crystal & symmetry & method & V/N [A^3/atom] \\
\hline
Ga3BiSe4Te2 & Cm & DFT-LDA & 26 \\
hexagonal Mo3GaC2 & P63/mmc & DFT (r2SCAN) & 12 \\